{"compound": "Ni3Ir4", "space_group": "I4/mmm", "method": "r²SCAN", "density of states within about 0.2 eV of the Fermi level [states/eV per atom]": 1.180}
{"compound": "Pd8HgGe2", "space_group": "C2/m, No. 12", "method": "HSE06", "density of states within about 0.4 eV of the Fermi level [states/eV per atom]": 0.286}
{"compound": "ScCuAlSn", "space_group": "Pmmm, No. 47", "method": "HSE06", "transverse speed of sound in a polycrystal [km/s]": 3.107, "elastic Debye temperature [K]": 391.0}
{"compound": "KNiO6I", "space_group": "P312, No. 149", "system": "under uniaxial strain of +2.4% in the [0001] direction, other dimensions fixed", "method": "r²SCAN", "remark": "doubtful", "hole mass (harmonic mean over directions) [m_e]": 4.446}